Calculated properties

Task: estimate the r2SCAN meta-GGA result for v_N^{0} in hexagonal Hf2AgN (#194).
Answer: net magnetic moment of the vacancy supercell relative to the pristine supercell 0.00 μ_B

Q: What does r2SCAN+rVV10 give for v_Mo^{0} in trigonal MoTeSe (#164)?
A: The net magnetic moment of the vacancy supercell relative to the pristine supercell is 4 μ_B.

Q: What does r2SCAN meta-GGA give for v_O^{0} in tetragonal LaZnGeO (#129)?
A: The net magnetic moment of the vacancy supercell relative to the pristine supercell is 0.00 μ_B.

Q: What does r2SCAN+U give for v_O^{0} in rhombohedral MgMnTi2O6 (#146)?
A: The net magnetic moment of the vacancy supercell relative to the pristine supercell is 0.00 μ_B.

Q: What does r2SCAN meta-GGA give for a neutral Zn vacancy in Mg4ZnSe5 (P21)?
A: The net magnetic moment of the vacancy supercell relative to the pristine supercell is 0.00 μ_B.

Task: estimate the DFT (PBEsol) result for v_Zn^{0} in tetragonal Ti3PdZn2 (#99).
Answer: net magnetic moment of the vacancy supercell relative to the pristine supercell 0.00 μ_B

Task: estimate the r2SCAN meta-GGA result for a neutral Ga vacancy in La4Ga2O9 (P21/c).
Answer: net magnetic moment of the vacancy supercell relative to the pristine supercell 1 μ_B

Task: estimate the r2SCAN+rVV10 result for a neutral S vacancy in CdIn2S4 (I-4).
Answer: net magnetic moment of the vacancy supercell relative to the pristine supercell 0.00 μ_B

Task: estimate the r2SCAN meta-GGA result for v_Ir^{0} in orthorhombic IrAl2 (#62).
Answer: net magnetic moment of the vacancy supercell relative to the pristine supercell 0.00 μ_B

Q: What does r2SCAN+rVV10 give for v_B^{0} in tetragonal CdAlBO4 (#82)?
A: The net magnetic moment of the vacancy supercell relative to the pristine supercell is 1 μ_B.

Task: estimate the r2SCAN meta-GGA result for v_O^{0} in rhombohedral La6MoO12 (#148).
Answer: net magnetic moment of the vacancy supercell relative to the pristine supercell 2 μ_B

Task: estimate the r2SCAN+rVV10 result for v_Cl^{0} in tetragonal La4AuCl3 (#139).
Answer: net magnetic moment of the vacancy supercell relative to the pristine supercell 0.00 μ_B

Task: estimate the r2SCAN meta-GGA result for v_O^{0} in trigonal SrIr2O6 (#162).
Answer: net magnetic moment of the vacancy supercell relative to the pristine supercell 2 μ_B

Task: estimate the r2SCAN+rVV10 result for a neutral N vacancy in Mg3N2 (Ia-3) (remark: unsure).
Answer: net magnetic moment of the vacancy supercell relative to the pristine supercell 0.00 μ_B

Task: estimate the r2SCAN+rVV10 result for a neutral Se vacancy in Cu2CdSiTe2Se2 (C2).
Answer: net magnetic moment of the vacancy supercell relative to the pristine supercell 0.00 μ_B

Task: estimate the HSE06 hybrid DFT result for v_O^{0} in tetragonal SnGeO4 (#109).
Answer: net magnetic moment of the vacancy supercell relative to the pristine supercell 0.00 μ_B

Q: What does r2SCAN meta-GGA give for v_Se^{0} in Dy2MgSe4 spinel (remark: 4f moments left out)?
A: The net magnetic moment of the vacancy supercell relative to the pristine supercell is 0.00 μ_B.

Q: What does r2SCAN meta-GGA give for v_Cd^{0} in orthorhombic Ba3PdCd3 (#44)?
A: The net magnetic moment of the vacancy supercell relative to the pristine supercell is 0.00 μ_B.

Task: estimate the r2SCAN+rVV10 result for v_Ba^{0} in orthorhombic BaPd2Zn3 (#63).
Answer: net magnetic moment of the vacancy supercell relative to the pristine supercell 0.00 μ_B

Task: estimate the r2SCAN meta-GGA result for v_Cd^{0} in chalcopyrite CdSiAs2 (remark: unsure).
Answer: net magnetic moment of the vacancy supercell relative to the pristine supercell 0.00 μ_B

Task: estimate the r2SCAN meta-GGA result for v_O^{0} in delafossite CuInO2.
Answer: net magnetic moment of the vacancy supercell relative to the pristine supercell 0.00 μ_B

Task: estimate the r2SCAN meta-GGA result for v_N^{0} in hexagonal ScNbN2 (#194).
Answer: net magnetic moment of the vacancy supercell relative to the pristine supercell 0.85 μ_B

Q: What does r2SCAN meta-GGA give for v_O^{0} in monoclinic LiBiSi2O6 (#15)?
A: The net magnetic moment of the vacancy supercell relative to the pristine supercell is 0.00 μ_B.

Task: estimate the r2SCAN meta-GGA result for v_N^{0} in cubic NaSr4B3N6 (#229) (remark: unsure).
Answer: net magnetic moment of the vacancy supercell relative to the pristine supercell 0.00 μ_B

Task: estimate the r2SCAN meta-GGA result for a neutral Ni vacancy in NdNiGa2 (Cmmm) (remark: 4f moments left out).
Answer: net magnetic moment of the vacancy supercell relative to the pristine supercell 0.00 μ_B

Task: estimate the r2SCAN+rVV10 result for v_Te^{0} in rhombohedral BiSbTe3 (#160).
Answer: net magnetic moment of the vacancy supercell relative to the pristine supercell 0.00 μ_B

Q: What does r2SCAN meta-GGA give for a neutral N vacancy in Mg2NbN3 (P21/c)?
A: The net magnetic moment of the vacancy supercell relative to the pristine supercell is 0.00 μ_B.

Q: What does r2SCAN meta-GGA give for v_Sr^{0} in monoclinic SrCa(O2)2 (#12)?
A: The net magnetic moment of the vacancy supercell relative to the pristine supercell is 2 μ_B.

Q: What does r2SCAN meta-GGA give for v_Ni^{0} in tetragonal Ni5Pt4 (#139)?
A: The net magnetic moment of the vacancy supercell relative to the pristine supercell is -1.05 μ_B.

Task: estimate the r2SCAN+rVV10 result for v_Zn^{0} in tetragonal Ag2CdZn (#123).
Answer: net magnetic moment of the vacancy supercell relative to the pristine supercell 0.00 μ_B

Task: estimate the r2SCAN meta-GGA result for v_Mn^{0} in monoclinic Mn4Pt10ZnGe (#10).
Answer: net magnetic moment of the vacancy supercell relative to the pristine supercell 4.67 μ_B

Task: estimate the r2SCAN meta-GGA result for v_N^{0} in orthorhombic LiTi3N4 (#65).
Answer: net magnetic moment of the vacancy supercell relative to the pristine supercell 0.00 μ_B